DFT results

Formula & Symmetry & Theory & Theoretical direct band gap [eV] \\
\hline
MgAs2O6 & C2/m & N12 & 2.960 \\